First-principles data

compound & symmetry & case & theory & remark & result \\
\hline
rhombohedral magnesium gallate & R3m, #160 & - & DFT (PBE) & - & E$_{f}$ -2.12 eV per atom \\
hexagonal In$_{2}$SbBr & P$\bar{6}$m2, #187 & at 3 GPa & PBE+D3(BJ) & - & average DOS within approximately ±0.2 eV of the Fermi level 0.387 states/eV per atom \\
SbScSe$_{2}$Te & - & two-dimensional crystal & DFT (r2SCAN) & doubtful & electron affinity 4.09 eV \\
orthorhombic GeTeSe$_{4}$ & Cmmm, #65 & at 6 GPa & DFT-LDA & doubtful: the cells may differ in a second way, such as a distortion that only some of them made, so their differences needn't come from the stated change & average DOS within approximately ±0.2 eV of the Fermi level 0.511 states/eV per atom \\